DFT results

MoO2I2 on Si-terminated hexagonal MoSi2(10-11) by RPBE//rev-vdW-DF2 (remark: the same calculation in rev-vdW-DF2 missed its lab check on binding energies) → Gibbs adsorption energy within the harmonic approximation at 200 °C and 10 Pa -0.21 eV, Gibbs adsorption energy within the harmonic approximation at 300 °C and 10 Pa 0.09 eV, Gibbs adsorption energy within the harmonic approximation at 400 °C and 10 Pa 0.39 eV
SiH3OC(CH3)(CHC(CH3)(O)) adsorbed on Mo(111) by optB88-vdW//rev-vdW-DF2 (remark: the same calculation in rev-vdW-DF2 missed its lab check on binding energies; a lower, chelated state may have been missed) → Gibbs adsorption energy within the harmonic approximation at 200 °C and 10 Pa -2.25 eV, Gibbs adsorption energy within the harmonic approximation at 300 °C and 10 Pa -1.93 eV, Gibbs adsorption energy within the harmonic approximation at 400 °C and 10 Pa -1.62 eV
Ru(CH2CHCH2)2(cod) adsorbed on Ru(0001), cod: 1,5-cyclooctadiene by rev-vdW-DF2 (remark: this method missed its lab check on binding energies) → Gibbs adsorption energy within the harmonic approximation at 200 °C and 10 Pa -0.21 eV, Gibbs adsorption energy within the harmonic approximation at 300 °C and 10 Pa 0.06 eV, Gibbs adsorption energy within the harmonic approximation at 400 °C and 10 Pa 0.33 eV